Simulation summary

r²SCAN+U run on Ba2CrWO6 (I4/mmm) finished: bulk modulus = 172 GPa
r2SCAN meta-GGA run on Pt5Al3 (Pbam) finished: bulk modulus = 221 GPa
r2SCAN meta-GGA run on Tb(SO3)F (P21/m) finished: bulk modulus = 70 GPa
r2SCAN meta-GGA run on Hf2Ti3Ga4 (P21/c) finished: bulk modulus = 129 GPa
r2SCAN meta-GGA run on Sc3Mg3Pt2 (P4/mmm) finished: bulk modulus = 69 GPa
r2SCAN meta-GGA run on VAl2 (I41/amd) finished: bulk modulus = 135 GPa
r2SCAN meta-GGA run on scheelite-type PbMoO4 finished: bulk modulus = 76 GPa; vs experimental value: bulk modulus = 72.4 GPa (wulfenite, single crystal, 298 K, adiabatic)
r2SCAN meta-GGA run on HfTaC (Pnma) finished: bulk modulus = 213 GPa